Simulation summary

* bare Mo(110), reaction C4H11OSi* + H2 → SiMe3(OMe) + H* at a full inhibitor layer of methoxytrimethylsilane (bound by SiMe3(OMe) → SiC4H11O* + ½ H2; 2.6 per nm²), 1.54 nm² cell, gas at 10 Pa: transition-state theory on rev-vdW-DF2//r2SCAN+rVV10 (remark: r2SCAN+rVV10 missed its lab check on layers' densities and losses; a barrierless path may exist; a higher saddle may lie on the way; a lower path may exist; the adsorbed molecule has a nearly broken bond; the saddle covers only part of the step) log10 of the net rate per site in s⁻¹ at 150 °C, ignoring competing reactions -6.2, log10 of the net rate per site in s⁻¹ at 250 °C, ignoring competing reactions -2.4, log10 of the net rate per site in s⁻¹ at 350 °C, ignoring competing reactions 0.1, log10 of the net rate per site in s⁻¹ at 450 °C, ignoring competing reactions 1.1
* wurtzite aluminum nitride in #186, point defect Zn(Al), lowest formation energy configuration for each q: DD-r2SCAN (remark: not checked against measurements) relaxation volume of the defect with charge 0 4.3 Å³, strain derivative of the formation energy in charge state 0 under tensile biaxial strain in the (001) plane -135 meV/%, formation energy change per unit tensile strain under [100] uniaxial stress, defect charge 0 -48 meV/%
* a-SiO2 (4.1 OH/nm²), reaction OH* + aniline → NHPh* + H2O, 1.45 nm² supercell: rev-vdW-DF2//r2SCAN+rVV10 (remark: not checked against measurements; one patch of a glass that a learned potential made; the gaseous product is hardly bound there; the slab has a lower form) reaction energy to the adsorbed products, relative to the separated reactants 0.60 eV
* gas-phase reaction NO → N + O: RPBE//PBE0-D3(BJ) (remark: not checked against measurements) reaction enthalpy at 298 K 668.0 kJ mol⁻¹
* HfAl in #63, hop of a host Hf atom into an adjacent Hf vacancy, 4.27 Å hop along (0, 0, 1) in fractional coordinates: r2SCAN meta-GGA (remark: not checked against measurements; another atom leaves its site on the way) energy barrier Eb 4.96 eV
* bare copper(111), reaction HfCp(NMe2)3 → Hf(C5H5)(NMe2)2* + NMe2* (HfCp(NMe2)3 = (cyclopentadienyl)tris(dimethylamido)hafnium) at a full inhibitor layer of hexafluoroacetylacetone (enol) (bound by Hhfac → C5HO2F6* + ½ H2; 2.7 per nm²), less one molecule per cell,, 1.48 nm² supercell: optB88-vdW//r2SCAN+rVV10 (remark: not checked against measurements; an unconfirmed saddle; the inhibitors move aside, over an unknown barrier) energy of the transition state with respect to the separated reactants 0.15 eV, transition-state energy relative to the adsorbed state 1.58 eV, ΔE‡ shift of the TS level by the inhibitor (inhibited − uninhibited, best site on each) 0.55 eV
* Sn–Hg pair (neutral atoms, isolated), lowest-energy state found, separate α and β spatial orbitals: scalar-relativistic r2SCAN ⟨S^2⟩ at 2.6 Å separation 2.01
* SiCl3CH2CHCH2(a) → SiCl2CH2CHCH2(a) + Cl(a) on the Si-terminated (111) face of CoSi2: harmonic transition-state theory on RPBE//rev-vdW-DF2 (remark: the reactant is unbound in this method, so this means little) log10 k_fwd (s⁻¹) at 200 °C -0.4, log10 k_fwd (s⁻¹) at 300 °C 1.8, log10 k_fwd (s⁻¹) at 400 °C 3.4
* the gas-phase dissociative ionization e⁻ + TiF4(NH3) → TiF3(NH3) + F⁺ + 2 e⁻: B2GP-PLYP-D3(BJ)//ωB97X-D3(BJ) (remark: not checked against measurements) thermochemical reaction threshold ΔE(0 K) 22.80 eV
* wurtzite gallium nitride in #186, point defect F(i), charge 0, spin 1/2, about Cs symmetry, nucleus: Ga with 4 N at 1.95 Å, 1.95 Å from the atom with the most spin, mean of 2 alike: HSE06 hybrid DFT (remark: this charge is never the stable one; the isotropic part lacks core polarization) Fermi contact term for ⁶⁹Ga -70.8 MHz, axial hyperfine coupling constant b of ⁶⁹Ga (with A∥ = a + 2b) -1.72 MHz
* hydrogenated amorphous carbon (a-C:H) with 36% H (modelled as C96H54), one CO2 molecule, at one cell's lowest site, centred 2.05 Å from the nearest atom of the undisturbed glass, closest contact O to H 2.27 Å, at rest: r2SCAN+rVV10 (remark: the glass is a bond-switching model; for the intact gas, which may also react with the glass) rigid-host harmonic frequency ω of guest mode 7 (in descending order of frequency) 160 cm-1, rigid-host harmonic frequency ω of guest mode 8 (in descending order of frequency) 150 cm-1, rigid-host harmonic frequency ω of guest mode 9 (in descending order of frequency) 80 cm-1
* reaction Ti(CH3CH(CH3)O)* → Ti(CH3C(CH3)O)* + H* on N/Ti-terminated TiN(100): rev-vdW-DF2 (remark: this method puts whole depositions too far uphill) reaction energy E_rxn, non-interacting separate adsorbates 0.93 eV
* gaseous SiFClBr, name: bromochlorofluorosilyl radical: binary-encounter-Bethe (BEB) theory on Hartree-Fock orbitals with an ωB97M-V threshold (remark: not checked against measurements) total cross section for ionization by electron impact at 10 eV 0.0794 Å², total cross section for ionization by electron impact at 12 eV 0.283 Å², total cross section for ionization by electron impact at 15 eV 1.36 Å², total cross section for ionization by electron impact at 20 eV 3.67 Å², total cross section for ionization by electron impact at 30 eV 6.93 Å², total cross section for ionization by electron impact at 50 eV 9.56 Å²
* clean Ge(111)-2×2 with adatoms, reaction SiH4(g) → SiH3* + H* (dissociative adsorption; SiH3 goes to the Ge rest atom and H to the Ge adatom) at an adatom and the nearest rest atom (bare Ge and bare Ge), 1.66 nm² cell: RPBE//r2SCAN+rVV10 (remark: r2SCAN+rVV10 missed its lab check on barriers) forward reaction barrier from the adsorbed state 1.00 eV, ETS − E(separated reactants) 1.14 eV, reverse activation barrier Ea(rev) 1.37 eV, energetic span of the reaction path (largest rise from any state to a later one) 1.14 eV
* AlH(CH3)F* → Al(CH3)F* + H* on Al/Ir-terminated IrAl(110): r2SCAN+rVV10//rev-vdW-DF2 (remark: the same calculation in rev-vdW-DF2 missed its lab check; a bond is so stretched that an adsorbate may be little more than its pieces; no saddle was found on the path) energy barrier of the proposed pathway from the adsorbed reactant 0.25 eV
* gaseous SnH2(OH2), name: aquadihydridotin: binary-encounter-Bethe (BEB) theory on Hartree-Fock orbitals with an ωB97M-V threshold (remark: not checked against measurements) total cross section for ionization by electron impact at 10 eV 0.670 Å², total cross section for ionization by electron impact at 12 eV 1.56 Å², total cross section for ionization by electron impact at 15 eV 2.84 Å², total cross section for ionization by electron impact at 20 eV 4.57 Å², total cross section for ionization by electron impact at 30 eV 6.64 Å², total cross section for ionization by electron impact at 50 eV 7.77 Å²
* heavily nitrogen-doped SiGe (F-43m, 1.5×10²¹ dopant atoms/cm³ on 6.25% of the germanium sites), neutral dopants periodically arranged in the ordered alloy, cell fixed to the undoped r2SCAN one, site point group 3m, spin-orbit interaction omitted: HSE06 on r2SCAN geometries (remark: not checked against measurements; another form is close in energy, and other methods may prefer it; one dopant per cell can't show mixed charge states) host-band free-carrier count per dopant 0.00
* Si(111), with one Cl on each top Si atom, etch step H(g) → H (on the site's own Si), with the surface's Si-Si (the named bond) parted (the first reaction of H• near the Si-Si back bond of (*Si)2SiCl2; once the site has reacted with 1 Cl2), 1.15 nm² cell: r2SCAN+rVV10 (remark: this method missed its lab check on barriers; an adsorbed atom starts beneath the surface; another bond may react more easily; includes the strain of a crowded layer; semilocal DFT tends to lower or remove radicals' barriers; the path was followed in a higher electronic state) intrinsic barrier from the adsorbed state 0.12 eV, ETS − E_separated reactants 0.06 eV, effective barrier, defined as the largest rise from any state to a later state 0.12 eV
* an O vacancy holding one H in amorphous In-Zn oxide (In:Zn = 1:3): HISS (remark: a learned potential made the glass; not checked against measurements; leaves out levels buried in the valence band; some of its traps are shallow in r2SCAN, and may ionise in a larger cell) σ of the occupied KS defect level over sites, charge -1 0.32 eV
* gaseous In(MeCp)Me2, name: dimethyl(methylcyclopentadienyl)indium: binary-encounter-Bethe (BEB) theory on Hartree-Fock orbitals with an ωB97M-V threshold (remark: not checked against measurements) total cross section for ionization by electron impact at 8 eV 0.0696 Å², total cross section for ionization by electron impact at 10 eV 1.01 Å², total cross section for ionization by electron impact at 12 eV 2.19 Å², total cross section for ionization by electron impact at 15 eV 4.30 Å², total cross section for ionization by electron impact at 20 eV 9.37 Å², total cross section for ionization by electron impact at 30 eV 16.6 Å²
* tetragonal (P42/nmc) ZrO2 with Sr on 6.25% of the cation sites and compensating vacancies on 3.12% of the O sites, with the dopants filling adjacent cation planes in turn, normal to the polar phase's b axis, stress-free, Zr30Sr2O62 cell: r2SCAN meta-GGA (remark: not checked against measurements) direction-averaged optical permittivity 4.95
* amorphous In-Zn mixed oxide with a molar In-to-Zn ratio of 1:1, O atom (bonded to 3 In; to 3 In and 1 Zn without the defect; 3.07 Å from the defect) at an O vacancy holding two H (charge +2; as one H on metal and a hydroxyl; the missing O was bonded to 2 In and 1 Zn; nearest metals Zn at 1.9 Å, In at 2.0 Å, In at 2.3 Å, In at 3.2 Å and In at 3.4 Å): r2SCAN meta-GGA (remark: such values missed their lab check; a learned potential made the glass) ¹⁷O quadrupole coupling constant (C_Q) 5.26 MHz, asymmetry parameter η of the electric field gradient tensor 0.52
* H_i defect in amorphous In-Ga-Zn oxide, cation ratio In:Ga:Zn = 4:1:1, charge -1, hydroxyl O bonded to Zn at 2.07 Å and In at 2.25 and 2.31 Å, next O at 2.51 Å from H: r2SCAN meta-GGA (remark: a learned potential made the glass; this method's wavenumbers just missed their lab check) O-H stretching mode frequency (harmonic) 3586 cm-1, O–H bond distance 0.969 angstrom, H Bader charge 0.54 e
* clean (0001) surface of ruthenium, band of the antisymmetric deformation of CH3 bonded to Si (mixed with the antisymmetric deformation of CH3 bonded to Ru and Si; 2 modes per cell) at the reacting site before the step Cl* + SiMe3* → SiMe3Cl (earlier: SiMe3Cl dissociates at its bond to Cl), cell area 1.0 nm²: r2SCAN+rVV10 (remark: such values missed their lab check in r2SCAN+rVV10) intensity-weighted centroid of the harmonic frequencies 1435 cm-1, harmonic frequency of the deuterated isotopologue (D replacing H) 1039 cm-1
* Al-site Cl at the commensurate RuAl(110)/TaN(0001) heterointerface, with TaN in the WC structure type and Ta-terminated, 1 solute per 1.51 nm², 6:10 surface unit cell match, twist angle 24.7°, TaN strain 1.6% and -0.5%: GGA-PBEsol (remark: not checked against measurements; an idealized interface, with no sites tried inside the TaN) min E_seg vs. substitutional solute in bulk RuAl (E_seg < 0: segregation favored) -1.46 eV
* the gas-phase reaction GaH2F → GaH + HF: ωB97M-V//PBE0-D3(BJ) (remark: not checked against measurements) enthalpy of activation at 298 K (one step) 230.4 kJ mol⁻¹, Gibbs free energy of activation at 298 K and 1 bar (one step) 228 kJ mol⁻¹, Gibbs free energy of activation at 500 K and 1 bar (one step) 226 kJ mol⁻¹, Gibbs free energy of activation at 700 K and 1 bar (one step) 225 kJ mol⁻¹
* M-phase (P21/c) HfO2 (-101) film with 8 layers of metal ions and vacuum on both sides, 2 F in place of one O, substitution density 1 per 35 Å² on each surface: one-shot HSE06 on r2SCAN+rVV10 orbitals and geometries (remark: not checked against measurements; the k-mesh can miss a band edge) mean electron affinity χ of the two faces, referenced to the bulk conduction band minimum 3.70 eV
* the gas-phase reaction GeCl3(NEtMe) → GeHCl3 + MeN=CHMe: PBE0-D3(BJ) (remark: not checked against measurements) enthalpy of activation at 298 K (one step) 263.2 kJ mol⁻¹, entropy change from reactants to transition state at 298 K and 1 bar, one step -4 J/(mol K)
* substitutional In at the Ir site 0.8 Å below the Si-terminated IrSi(011) surface, off-site relaxation of In, indices for a cell with b < a < c: BEEF-vdW on rescaled rev-vdW-DF2 geometries (remark: the same calculation in rev-vdW-DF2 missed its lab check on pure metals) ΔE for host + InH3(g) → host with In in place of one Ir + 3/2 H2(g) + Ir(s) -1.42 eV
* B-doped wurtzite Al0.67Sc0.33N with B on 4.17% of cation sites, zero stress, one Al30Sc16B2N48 special quasirandom structure (SQS), single-domain: r2SCAN meta-GGA (remark: not checked against measurements) stiffness coefficient C11 300 GPa, stiffness coefficient C12 145 GPa, stiffness coefficient C13 130 GPa, stiffness coefficient C33 208 GPa, stiffness coefficient C44 104 GPa
* polar o-Hf0.5Zr0.5O2 with 6.25% of the cations replaced by Ho and 1.56% of the O sites left vacant as compensation, zero stress, one Hf15Zr15Ho2O63 special quasirandom structure (SQS): r2SCAN+rVV10 mean Born effective charge on Ho atoms 3.95 e, mean Born effective charge on Hf atoms 5.22 e, mean Born effective charge on Zr atoms 5.29 e, mean Born effective charge on O atoms -2.63 e
* single interstitial In atom in a-Si3N4, mean of per-cell minimum-energy sites: r2SCAN+rVV10 on r2SCAN geometries (remark: not checked against measurements; a learned potential made the glass; the guest binds to a flaw of the glass in some cells) (2+/3+) thermodynamic transition level above the valence band edge 0.42 eV, (1+/2+) thermodynamic transition level above the valence band edge 0.43 eV